First-principles data

r2SCAN predicts that Cd interstitial migration in titanium carbide (Fm-3m) has a Bader charge of Cd (at the transition state) of 0.40 e, a magnetic moment of Cd (at the transition state) of 0 μB, a relaxation volume (at the transition state) of 27.8 Å³, a shortest Cd-C distance (at the transition state) of 1.98 Å and a shortest Cd-Ti distance (at the transition state) of 2.26 Å. r2SCAN ΔSCF on r2SCAN+rVV10 geometries gives a C atom (in C2H6Ga; bonded to 3 H and Ga; C-Ga 1.97 Å) of the adsorbed product of the step O-H* + GaMe3 → O-GaMe2* + CH4 on surface-hydroxylated bixbyite-structured In2O3(111) bearing 3.4 bridge-bonded OH per nm² (areal coverage of 0.56 per square nanometer) (remark: its lab check passed, but had no case like this; the product may have lower forms) a core-level C 1s binding energy (from the vacuum level of the adsorbate-free surface, calibrated to one measured line) of 288.24 eV. r2SCAN with a full core hole gives an O atom (neighbours Ga at 1.90 Å (which has 4 O), Ga at 1.91 Å (4 O), Zn at 2.11 Å (5 O), In at 2.27 Å (5 O)) in amorphous InGaZnO4 generated with a cooling rate of 270 K/ps (quenched sample no. 7, free of defects, convolved with a 1 eV broadening function, energies calibrated on the observed peak of ZnO) (remark: such values missed their lab check; a learned potential made the glass) an onset of the O K-edge absorption (where the cross-section reaches 0.25 Mb) of 532.55 eV, a centroid of the O K-edge absorption (over 528 to 548 eV) of 538.60 eV, a peak energy of the O K-edge absorption (1st of 3 peaks) of 535.1 eV, a peak energy of the O K-edge absorption (2nd of 3 peaks) of 536.9 eV and a peak energy of the O K-edge absorption (3rd of 3 peaks) of 538.7 eV. r2SCAN molecular dynamics gives a lattice B atom given an initial recoil energy in boron nitride (h-BN structure, bonded to 3 N, 192-atom cell, 0 K, r2SCAN+rVV10 lattice parameters, PKA direction [-1 0.31 0.69 0.57] in four-index notation, 47° off-bond, 0.8 Å impact parameter on the N atom 4.0 Å ahead, individual trajectory, recoil energy 42.8 eV) a distance of the struck atom from its site (at 22.73 fs) of 3.22 Å, a distance of the struck atom from its site (at 34.48 fs) of 3.33 Å, a distance of the struck atom from its site (at 50.63 fs) of 3.62 Å, a distance of the struck atom from its site (at 77.72 fs) of 4.14 Å, a distance of the struck atom from its site (at 113.78 fs) of 4.57 Å and a distance of the struck atom from its site (at 172.07 fs) of 4.08 Å. transition-state theory on HSE06//r2SCAN+rVV10 with r2SCAN+rVV10's prefactor predicts that a single Ir adatom on monolayer WSe2 (remark: the same calculation in r2SCAN+rVV10 missed its lab check on barriers) has a rate per path of hopping in the easiest direction (25 °C) of 0.0020 s⁻¹, a rate per path of hopping in the easiest direction (100 °C) of 3.0 s⁻¹, a rate per path of hopping in the easiest direction (250 °C) of 13000 s⁻¹ and a rate per path of hopping in the easiest direction (400 °C) of 1.4e+06 s⁻¹. PBEsol ΔSCF on r2SCAN+rVV10 geometries predicts that a C atom (in C5H12CuSi; bonded to H, C, Si and Cu) of the adsorbed product of the step O-H* + Cu(hfac)(vtms) → O-Cu(vtms)* + Hhfac (vtms = vinyltrimethylsilane) on hydroxylated (-111) face of monoclinic-phase HfO2 bearing 2.3 terminal and 2.3 bridging OH groups per square nanometer (areal coverage of 0.76 per square nanometer) (remark: its lab check passed, but had no case like this; the product may have lower forms; less sure, as electrons probably drifted into a level that the hole pulls down) has a core-level C 1s binding energy (from the vacuum level of the adsorbate-free surface, calibrated to one measured line) of 289.45 eV. transition-state theory with Eckart tunneling on ωB97M-V//ωB97X-D3(BJ) gives NiCl2 + GeH3 → NiCl + GeH3Cl (abstraction, gas phase) (remark: not checked against measurements; in ωB97M-V at 300 °C it's limited by collisions, so only an upper bound; overstated, as the saddle lies below the reactants) a log10 of the reaction probability per collision (100 °C, high-pressure limit) of 0.0, a log10 of the reaction probability per collision (200 °C, high-pressure limit) of 0.0, a log10 of the reaction probability per collision (300 °C, high-pressure limit) of 0.0 and a log10 of the reaction probability per collision (400 °C, high-pressure limit) of 0.0. HSE06 ΔSCF predicts that a Si atom (bonded to 4 O at 1.60 to 1.64 Å; 7.7 Å from the defect's centre; 4.8 Å into the amorphous SiO2 from the other interface) at interstitial H (charge +1; 1.3 Å into the amorphous SiO2 from the interface) in a stack of monoclinic HfO2(001)/amorphous SiO2 stack (remark: atoms' shifts narrowly missed their lab check; one small model of the interface; the frozen core made Si's shifts 12% too large in test molecules) has a core-level Si 2p binding-energy shift (relative to the mean line inside the amorphous SiO2 without the defect) of -0.09 eV. r2SCAN+rVV10 predicts that the etch step (*CH2)SiF(CH3)2 + HCl(g) → *CH3 + SiClF(CH3)2(g) (HCl breaking the last Si-C back bond) on α-cristobalite SiO2(101) with 4.9 single silanols per nm² (1.63 nm² cell) has a zero-point correction to the activation barrier (from the adsorbed state) of -0.02 eV, a zero-point correction to the transition-state energy (relative to the separated reactants) of 0.03 eV, a zero-point correction to the adsorption energy before reaction of 0.05 eV and a zero-point correction to the reaction energy (from the separated reactants to the separated products) of 0.10 eV. r2SCAN gives a single He atom inserted into amorphous Ti35Si22N43 (in one cell, at the highest saddle of the easiest endless path, with nearby atoms N 1.99, Ti 1.99, N 2.03, Ti 2.30, Ti 2.43 Å away, without zero-point energy) (remark: not checked against measurements; the glass itself settled at a site, which makes this unsure; a most stable site has a host atom moved to another place, and a lower one may have been missed; for H in metallic glasses such barriers are mostly above the measured ones; a learned potential made the glass) an activation energy of diffusion of 2.24 eV. HSE06 ΔSCF on r2SCAN geometries gives an O atom (neighbours Ga at 1.87 Å (which has 4 O), Ga at 1.92 Å (5 O), In at 2.10 Å (6 O); 2.48 Å from the defect) at an O vacancy (charge +2; the missing O was bonded to 1 In and 2 Ga; nearest metals Ga at 2.1 Å, In at 2.2 Å, Ga at 2.6 Å, Ga at 2.8 Å and In at 3.6 Å) in amorphous In-Ga oxide (In:Ga = 2:1) (remark: not checked against measurements; a learned potential made the glass; includes a lasting rearrangement of the glass; without the cell's charged background, about 0.2 eV higher per unit of positive charge) a core-level O 1s binding-energy shift (relative to its element's mean in the defect-free film) of 0.48 eV. HSE06 on r2SCAN geometries gives an O atom (bonded to 1 Ga and 2 Zn; to 1 Ga and 3 Zn without the defect; 3.38 Å from the defect) at an O vacancy holding two H (charge +2; as one H on metal and a hydroxyl; the missing O was bonded to 2 Ga and 1 Zn; nearest metals Ga at 1.7 Å, Ga at 1.9 Å, Zn at 2.3 Å, Zn at 2.7 Å and Ga at 3.4 Å) in amorphous oxide of Ga and Zn in the atomic ratio 1:1 (remark: such values missed their lab check; a learned potential made the glass) a quadrupole coupling C_Q of ¹⁷O of 4.86 MHz. r2SCAN+rVV10 predicts that an unsupported (0001)-oriented slab of 4 cation layers from the P-3m1 hexagonal polymorph of La2O3 (2×2, each face 1 × (O → 2 F) per 53 Å² cell, cell for indices 3.9 × 3.9 × 6.1 Å) (remark: not checked against measurements; it may have no barrier to the lower form; only metastable; the k-mesh can miss a band edge) has an ionisation energy (face with the higher vacuum level) of 5.74 eV, an ionisation energy (face with the lower vacuum level) of 5.67 eV, an electron affinity (face with the higher vacuum level) of 1.65 eV, an electron affinity (face with the lower vacuum level) of 1.58 eV and a calculated band gap (counting any surface states) of 4.09 eV. ωB97M-V//r2SCAN+rVV10 predicts that the ligand transfer F* + AlCl(CH3)2 → CH3* + AlFCl(CH3), which hands CH3 to the added Zr atom (originally bonded to 6 F) on β-ZrF4(100) with one added ZrF4 unit (1.54 nm² cell) (remark: not checked against measurements; a surface atom is also pulled from its site) has a reaction energy (from the separated reactants to the adsorbed products, before desorption) of -1.40 eV. r2SCAN+rVV10 gives an Au-for-Al substitution (Au_Al) in ordered In0.75Al0.25As (P-43m) (chemically ordered alloy) (remark: the spin is unsure) a unpaired electrons (charge -1) of 1, a unpaired electrons (charge -2) of 0.0 and a local moment on the Au atom (charge -1, in its PAW sphere) of 0.17 μB. r2SCAN+rVV10 on rescaled r2SCAN geometries predicts that Br trapped at a vacancy of Al in TiAl (P4/mmm) (Br next to 8 Ti and 4 Al, including the vacancy's formation, Br taken from HBr with release of H2, removed Al referred to the pure element) (remark: not checked against measurements; run without spin, though r2SCAN would give the crystal moments) has a solution energy (without zero-point energy) of 2.63 eV and a solution energy (with zero-point energy from r2SCAN) of 2.62 eV. RPBE//rev-vdW-DF2 gives the elementary step CH3CH(CH3)OH* → CH3C(CH3)OH* + H* on (CH3)3CN-covered Mo(110) with 2.9 preadsorbed (CH3)3CN per nm² (lateral cell area: 1.75 nm²) (remark: the clean surface's cell may differ in width) an energy of the transition state less that on the clean surface, both relative to the gas of 1.79 eV. HSE06 gives Ge on Zr's site next to Si on Zr's site in monoclinic ZrO2 (P21/c) (charge -1, spin 1/2, about C1 symmetry, nucleus: O with 1 Ge at 1.85 Å and 2 Zr at 2.07 to 2.17 Å, 1.85 Å from the atom with the most spin) (remark: this charge is never the stable one) a net p spin on the atom (in its PAW sphere) of 0.070 electrons. rev-vdW-DF2 gives a bilayer of GaSe-type Ga2SSe (Se-Ga-Ga-S from the bottom) on PtSe2 in AbC BaaB stacking (registry given bottom first, anions in caps, strained to a shared lattice constant a) (remark: not checked against measurements) a valence band maximum relative to the vacuum above of -5.776 eV and a conduction band minimum relative to the vacuum above of -4.638 eV. LAK on r2SCAN geometries predicts that an In atom (bonded to 6 O at 2.12 to 2.32 Å) in amorphous oxide of In and Ga in the atomic ratio 1:1 (sample 8, generated by quenching, no defect introduced) (remark: such values missed their lab check, which had only other elements; a learned potential made the glass) has a quadrupole coupling C_Q of ¹¹⁵In of 186 MHz. RPBE//r2SCAN+rVV10 gives the removal of one surface atom as SiCl(g) on initially clean Si(111)-(2×2) adatom–rest-atom surface after adsorption of 7.8 Cl atoms per nm² (A = 1.53 nm² per surface cell) (remark: not checked against measurements; a rebuilt layer, which a real surface needn't reach; an upper bound) a removal energy (at the easiest site found, with any ligands taken from the surface) of 3.52 eV. optB88-vdW//rev-vdW-DF2 gives adsorbed SiH2Cl2 on a CoSi(100) surface terminated by cobalt and silicon and already carrying 2.6 acetylacetonate ligands per square nanometer (1.56 nm² cell, acac: acetylacetonate) (remark: the same calculation in rev-vdW-DF2 missed its lab check on clean surfaces; it may split as it lands; an adsorbed state may be short-lived; the clean surface's cell may differ in width; it binds differently on the clean surface) a change in adsorption energy from the clean surface (positive if weaker) of 0.94 eV. LAK with a full core hole on r2SCAN geometries predicts that the mean spectrum of 8 random O atoms in amorphous oxide of In and Zn in the atomic ratio 1:2 (quenched sample no. 2, free of defects, convolved with a 1 eV broadening function, energies calibrated on the observed peak of ZnO) (remark: not checked against measurements; a learned potential made the glass) has a peak cross-section of the O K-edge absorption (1st of 2 peaks) of 0.93 Mb and a peak cross-section of the O K-edge absorption (2nd of 2 peaks) of 0.73 Mb. rev-vdW-DF2 gives an ordered monolayer of the sulfonic acid C10H5F17O3S (R-SO3H → RSO3* + H*, R = 1H,1H,2H,2H-perfluorodecyl, H* on a surface anion) on bare (10-10) surface of GaN (grafting density 2.03 molecules/nm², 1 per simulation cell) (remark: not checked against measurements) a reaction energy per molecule (from the uncoated surface and the gas, negative if favourable) of -4.45 eV and a reaction energy per area (from the uncoated surface and the gas, negative if favourable) of -9.0 eV/nm². LAK + Landauer transport predicts that Mg at the Σ9 (221)[1-10] symmetric tilt grain boundary in fcc Rh (substituting for Rh, 4.62 solute atoms per nm²) (remark: the same calculation in r2SCAN missed its lab check on pure metals' clean boundaries; may not be converged) has a specific resistance added to the clean boundary's of 0.262 fΩ m², a specific resistance of 0.659 fΩ m², a mean electron reflection probability of 60.0 % and a Landauer conductance per area of 0.9107 ×10¹⁵ S/m². RPBE on r2SCAN geometries gives Be diffusing by the vacancy mechanism in Ni2Al3 (P-3m1) (Ni-site substitutional–vacancy pair, vacancy also on the Ni site) (remark: not checked against measurements; the whole cell distorts, so it may depend on the cell's size; an upper bound; activation energies built on it missed their lab check) a migration barrier (within the (001) plane) of 2.33 eV, a upper bound on the migration barrier (in all three dimensions) of 2.47 eV and a top of the highest hop in which the guest moves (above the lowest guest-vacancy pair) of 2.05 eV. RPBE//r2SCAN+rVV10 predicts that the reaction GeH4(g) + NH2* → NH(GeH3)* + H2(g) (exchange with a surface group; the molecule's Ge atom gives one of its own H atoms to the leaving group, and takes the surface's) at a surface Al atom on otherwise clean AlN(10-10) surface (adjacent N-H group, surface supercell of 1.23 nm²) (remark: not checked against measurements; a lower path may exist; the reference surface relaxed to a lower form; the surface rearranged as it relaxed) has an activation barrier (from an intermediate) of 3.08 eV, a transition-state energy (relative to the separated reactants) of 2.61 eV and a reverse barrier (from the adsorbed products) of 2.13 eV. r2SCAN predicts that an In atom (bonded to 6 O; 3.17 Å from the defect) at interstitial H (charge +1; as a hydroxyl; nearest metals In at 2.7 Å, In at 2.7 Å, In at 2.7 Å, In at 3.2 Å and In at 3.2 Å) in amorphous phase of In-Ga-Zn-O with 10:1:1 cation stoichiometry (remark: not checked against measurements; a learned potential made the glass; the structure isn't a minimum in HSE06; without the cell's charged background, about 0.2 eV higher per unit of positive charge; with the core hole its sign may differ) has an initial-state In 1s binding-energy shift (relative to its element's mean in the defect-free film) of -0.04 eV and an initial-state In 1s binding-energy shift (relative to the same atom without the defect) of 0.12 eV. r2SCAN+rVV10 + harmonic transition-state theory on rescaled rev-vdW-DF2 geometries and vibrations gives O diffusion into the Ru(10-11) surface (1.5 × 10¹⁴ O atoms/cm², migration from the most favorable site no deeper than 2.15 Å to the most favorable one 2.15–4.3 Å deep) (remark: the same calculation in rev-vdW-DF2 missed its lab check) a log10 of the rate constant in s⁻¹ (200 °C) of -12.2, a log10 of the rate constant in s⁻¹ (300 °C) of -7.8 and a log10 of the rate constant in s⁻¹ (400 °C) of -4.7. r2SCAN on HSE06 geometries predicts that a substitutional Mg dopant (Mg_Ge) in germanium-I (at the measured lattice, charge -1, spin 1/2, about Cs symmetry, nucleus: Ge with 3 Ge at 2.42 Å and 1 Mg at 2.57 Å, with the most spin) (remark: not fully relaxed; probably depends on the cell's size; sensitive to the k-mesh) has a net spin on the atom (in its Voronoi cell) of 0.166 electrons. r2SCAN gives an O vacancy with added NH near the interface of amorphous ZrO2 on amorphous Al2O3 (z = 0.1 Å into amorphous Al2O3, with z = 0 at interface 1) (remark: one site in one model; the same calculation in HSE06 missed its lab check) a transition level above valence band of amorphous ZrO2 (+2/0) of 0.83 eV. PBEsol on r2SCAN geometries gives amorphous Si3N4 with one added Nb atom (charge q = +2, EF − E_VBM = Eg/2, mean of the per-cell minimum-energy sites) (remark: not checked against measurements; a learned potential made the glass; the guest binds to a flaw of the glass in some cells) a solution energy (against bulk Nb) of 1.55 eV and a solution energy (against a free Nb atom) of -6.16 eV.